With r2SCAN, we obtain for Ru substituting for Hf in monoclinic HfO2 (P21/c) (net spin 0 μB at charge -2 and 1 μB at charge -3) (remark: one charge is never the lowest (negative U)) a mass-weighted structural difference ΔQ = (Σ m_i ΔR_i²)^½ between charge states -2 and -3 of 12.96 amu^½ Å and a largest atomic displacement between the -2 and -3 charge states of 1.20 Å.